Simulation summary

Meep, on r2SCAN+rVV10 run on La6FeTl2 [C2/m] finished: contrast of the mask's dense lines = 93.1 %, mask's difference in best focus between two pitches = 17.0 nm
Meep, on r2SCAN run on monoclinic Ca3NiGe3 [C2/m, No. 12] finished: contrast of the mask's dense lines = 94.6 %, mask's difference in best focus between two pitches = 9.1 nm
Meep, on r2SCAN run on hexagonal V2AlN [P63/mmc, No. 194] finished: contrast of the mask's dense lines = 92.9 %, mask's difference in best focus between two pitches = 7.7 nm
Meep, on r2SCAN run on Ti3Mo3B4 [Amm2] finished: contrast of the mask's dense lines = 93.6 %, mask's difference in best focus between two pitches = 6.9 nm
Meep, on r2SCAN run on L12 ZrIr3 finished: contrast of the mask's dense lines = 91.9 %, mask's difference in best focus between two pitches = 11.7 nm
Meep, on r2SCAN run on tetragonal BaAu3Ga4 [P4/mmm, No. 123] finished: contrast of the mask's dense lines = 94.4 %, mask's difference in best focus between two pitches = 13.1 nm
Meep, on r2SCAN run on monoclinic La3Pt8Ga3 [C2/m, No. 12] finished: contrast of the mask's dense lines = 95.4 %, mask's difference in best focus between two pitches = 7.7 nm
Meep, on r2SCAN+rVV10 run on tetragonal SrLaBi [I4/mmm, No. 139] finished: contrast of the mask's dense lines = 93.8 %, mask's difference in best focus between two pitches = 12.8 nm
Meep, on r2SCAN run on cubic Fe2IrGa [F-43m, No. 216] finished: contrast of the mask's dense lines = 96.2 %, mask's difference in best focus between two pitches = 7.2 nm
Meep, on r2SCAN+rVV10 run on orthorhombic NaBa2O [Cmme, No. 67] finished: contrast of the mask's dense lines = 99.8 %, mask's difference in best focus between two pitches = 7.5 nm
Meep, on r2SCAN run on tetragonal Nb2MoB2 [P4/mbm, No. 127] finished: contrast of the mask's dense lines = 93.4 %, mask's difference in best focus between two pitches = 6.7 nm
Meep, on r2SCAN run on orthorhombic BaRhBi [Pnma, No. 62] finished: contrast of the mask's dense lines = 94.1 %, mask's difference in best focus between two pitches = 8.6 nm
Meep, on r2SCAN run on orthorhombic TbPdAs [Pnma, No. 62] finished: contrast of the mask's dense lines = 97.0 %, mask's difference in best focus between two pitches = 5.4 nm
Meep, on r2SCAN run on Fe6Co [R-3m] finished: contrast of the mask's dense lines = 93.9 %, mask's difference in best focus between two pitches = 16.0 nm
Meep, on r2SCAN run on Fe3Co4Ge [Im-3m] finished: contrast of the mask's dense lines = 94.9 %, mask's difference in best focus between two pitches = 6.8 nm
Meep, on r2SCAN run on Sr2Ir2Ge [C2/c] finished: contrast of the mask's dense lines = 96.6 %, mask's difference in best focus between two pitches = 7.5 nm
Meep, on r2SCAN run on tetragonal Ti7W8 [P42/mnm, No. 136] finished: contrast of the mask's dense lines = 91.0 %, mask's difference in best focus between two pitches = 12.2 nm
Meep, on r2SCAN run on Na2MnCo2 [Immm] finished: contrast of the mask's dense lines = 95.3 %, mask's difference in best focus between two pitches = 19.0 nm
Meep, on r2SCAN run on Fe2CoAl [Immm] finished: contrast of the mask's dense lines = 97.9 %, mask's difference in best focus between two pitches = 5.9 nm
Meep, on r2SCAN+rVV10 run on cubic TiNiSb [F-43m, No. 216] finished: contrast of the mask's dense lines = 93.8 %, mask's difference in best focus between two pitches = 7.1 nm
Meep, on r2SCAN run on orthorhombic Mn2Ir [Cmcm, No. 63] finished: contrast of the mask's dense lines = 92.8 %, mask's difference in best focus between two pitches = 12.7 nm
Meep, on r2SCAN run on rhombohedral Sm2Rh3Ge [R-3m, No. 166] finished: contrast of the mask's dense lines = 93.4 %, mask's difference in best focus between two pitches = 9.1 nm
Meep, on r2SCAN+rVV10 run on monoclinic MgPd3As [C2/m, No. 12] finished: contrast of the mask's dense lines = 95.6 %, mask's difference in best focus between two pitches = 7.9 nm
Meep, on r2SCAN run on orthorhombic V12Ge3Sb [Pmmm, No. 47] finished: contrast of the mask's dense lines = 95.2 %, mask's difference in best focus between two pitches = 5.8 nm
Meep, on r2SCAN run on cubic TiMn [Pm-3m, No. 221] finished: contrast of the mask's dense lines = 92.7 %, mask's difference in best focus between two pitches = 16.4 nm
Meep, on r2SCAN run on tetragonal GdFe5Si3 [P4/mmm, No. 123] finished: contrast of the mask's dense lines = 96.9 %, mask's difference in best focus between two pitches = 5.4 nm
Meep, on r2SCAN run on hexagonal ThAl3 [P63/mmc, No. 194] finished: contrast of the mask's dense lines = 91.0 %, mask's difference in best focus between two pitches = 12.6 nm
Meep, on r2SCAN run on Heusler Co2FeGe [Fm-3m, No. 225] finished: contrast of the mask's dense lines = 97.0 %, mask's difference in best focus between two pitches = 5.7 nm
Meep, on r2SCAN run on BaGdCo2O5 [P4/mmm] finished: contrast of the mask's dense lines = 99.9 %, mask's difference in best focus between two pitches = 15.9 nm
Meep, on r2SCAN run on V12CoGa3 [Pmmm] finished: contrast of the mask's dense lines = 92.9 %, mask's difference in best focus between two pitches = 10.9 nm
Meep, on r2SCAN run on rhombohedral Au6Zn8Sn [R-3, No. 148] finished: contrast of the mask's dense lines = 95.0 %, mask's difference in best focus between two pitches = 14.7 nm
Meep, on r2SCAN run on ScAlSi [P-62m] finished: contrast of the mask's dense lines = 91.6 %, mask's difference in best focus between two pitches = 11.4 nm